Computed values

| compound | space group | system | method | remark | result | expt. |
|---|---|---|---|---|---|---|
| ordered CaZr₀.₅Ti₀.₅O₃ | Amm2 | - | SevenNet-l3i5+D3(BJ) (machine-learned potential) | - | ΔHf -3.16 eV atom⁻¹ | - |
| Hf3Zr3N4O6 | Cm | +3% uniaxial strain along [010] | HSE06@PBE | - | calculated energy band gap 4.30 eV | - |
| ScBa2NbO6 | P4/mmm | -1.6% biaxial strain in the (001) plane | DFT-PBE | - | mean atomic volume 14.0 Å3/atom | - |
| WMo | R-3m | - | DFT-PBE | - | near-Fermi-level density of states (DOS, window half-width ≈ 0.2 eV) 0.798 states/eV per atom; average Fermi velocity 6.595 10⁵ m/s; total energy with respect to the Cmme structure 385.3 meV/atom | - |
| ZrTiTaN₃ | P-3m1 | P-3m1 ordering, 33% unlike pairs | DFT-PBE | - | near-Fermi-level density of states (DOS, window half-width ≈ 0.4 eV) 0.398 states/eV per atom | - |
| ordered CuIn₀.₅Ga₀.₅Te₂ | I-4 | - | PET-MAD-S 1.6 (machine-learned potential) | - | mean atomic volume 28.8 Å3/atom | - |
| LuSi₂NbO₈ | I-4m2 | +3% biaxial (001) strain at constant perpendicular cell length | DFT-PBEsol | - | mean NN distance 1.742 Å; min. Lu–1NN distance 2.238 Å; longest center-to-vertex distance in the Lu coordination polyhedron 2.325 Å | - |
| AlIn3O6 | R3 | -1.6% biaxial strain in the (11-20) plane | DFT-PBE | - | strain energy 5.521 meV/atom; average of the two in-plane principal stresses (tension taken as positive) -4.450 GPa | - |
| Ga2AlPAs2 | P3m1 | - | DFT (LDA) | - | elastic stiffness coefficient c13 38.15 GPa; elastic stiffness coefficient c33 159.7 GPa; elastic stiffness coefficient c44 41.86 GPa; νH 0.249; empirically estimated Vickers hardness 7.183 GPa; speed of sound (longitudinal, polycrystalline) 5.637 km/s | - |
| WPtS2Se2 | P2/m | - | rVV10 | - | ΔHf -0.30 eV atom⁻¹ | - |
| Mn₂Fe₃Ni₇ | Fmmm | ε_biax = +1% in the (001) plane | DFT-PBEsol | - | net magnetic moment μ 1.47 μB/atom | - |
| ordered WS₁.₅Se₀.₅ | P3m1 | +2.4% biaxial (0001) strain at constant perpendicular cell length | PBE+D3(BJ) | - | mean NN distance 2.447 Å; min. Se–1NN distance 2.541 Å; longest center-to-vertex distance in the Se coordination polyhedron 2.541 Å | - |
| Sr₄Fe₃F₁₄ | P-62m | - | DFT-r2SCAN | - | highest spin magnetic moment among all atomic sites 3.680 Bohr magnetons | - |
| SrAl₂HfO₆ | Imm2 | ε_biax = +0.8% in the (001) plane | MACE-MPA-0 (machine-learned potential) | - | mean atomic volume 10.7 Å3/atom | - |
| DyV₄Al₈ | I4/mmm | - | DFT-PBE | - | mean atomic volume 16.6 Å3/atom | - |
| LuGaO₃ | P6₃/mmc | - | PET-OMAD-S (machine-learned potential) | - | mean atomic volume 11.9 Å3/atom | - |
| Al2Cu | P-3m1 | - | DFT-PBEsol | - | lattice parameter along the a axis 2.842 Å; lattice parameter c 6.163 Å; crystal density 4.526 g cm⁻³; mean NN distance 2.545 Å; min. Cu–1NN distance 2.545 Å; longest center-to-vertex distance in the Cu coordination polyhedron 2.842 Å | Al2Cu (θ, tetragonal, I4/mcm): density 4.34 g/cm³ |
| Ta6SnGe | Pm-3 | +1% biaxial strain in the (001) plane | DFT-PBEsol | - | crystal density 14.96 g cm⁻³; mean NN distance 2.657 Å; min. Ge–1NN distance 2.888 Å; longest center-to-vertex distance in the Ge coordination polyhedron 2.920 Å; ε⊥ (normal to the (001) plane) -0.855 % | - |
| HfAuGa | P-6m2 | - | DFT-PBE | - | lattice parameter along the a axis 4.481 Å; lattice parameter c 6.310 Å; crystal density 13.48 g cm⁻³; mean NN distance 2.724 Å; min. Ga–1NN distance 2.592 Å; longest center-to-vertex distance in the Ga coordination polyhedron 2.592 Å | - |
| Fe | Fm-3m | - | DFT-PBEsol | doubtful | elastic stiffness coefficient c44 275.6 GPa; νH 0.243; speed of sound (longitudinal, polycrystalline) 7.837 km/s; isotropic aggregate VS 4.566 km/s; θD^el 703.6 K | Fe (Im-3m): Poisson's ratio 0.29 (Armco iron), longitudinal speed of sound 5960 m/s (298 K, Armco iron), transverse speed of sound 3200 m/s; Fe (phase not stated): Debye temperature 453 K (calorimetric, average over temperature range) |
| TaCo2 | Fd-3m | +0.5% biaxial strain in the (111) plane | DFT-r2SCAN | - | net magnetic moment μ 1.00 μB/atom | - |
| Mg3Zn5S7Se | P3m1 | - | PW91 | - | electron effective mass 0.20 m_e | - |
| BiTe | R-3m | +2.25% biaxial strain in the (0001) plane | DFT-PBEsol | - | lattice parameter along the a axis 4.888 Å; lattice parameter c 9.275 Å; crystal density 8.738 g cm⁻³; mean NN distance 3.218 Å; min. Te–1NN distance 3.218 Å; longest center-to-vertex distance in the Te coordination polyhedron 3.218 Å | unstrained BiTe (tsumoite, hexagonal, P-3m1): density 8.16 g/cm³ |
| TaPO | P21/c | - | SCAN | - | near-Fermi-level density of states (DOS, window half-width ≈ 0.4 eV) 0.313 states/eV per atom | - |